compound; space group; system; functional; result
La1 Lu1 Mg2; No. 225; -; SOGGA; volume 27.2 Å³/atom
Al5 As3 Ga2 P4; No. 160; under biaxial strain of +1.5% in the (10-10) plane; optPBE-vdW; calculated smallest direct gap 1.412 eV